Task: estimate the HSE result for a defect pair of lanthanum incorporated on the hafnium sublattice and zirconium incorporated on the hafnium sublattice in m-HfO2 (charge 0, spin 1/2, about C1 symmetry, nucleus: La with 7 O at 2.24 to 2.44 Å, part of the defect, 2.36 Å from the atom with the most spin).
Answer: net spin on the atom (in its Voronoi cell) 0.024 electrons, net s spin on the atom (in its PAW sphere) 0.003 electrons, net p spin on the atom (in its PAW sphere) 0.016 electrons, net d spin on the atom (in its PAW sphere) 0.003 electrons and net f spin on the atom (in its PAW sphere) 0.003 electrons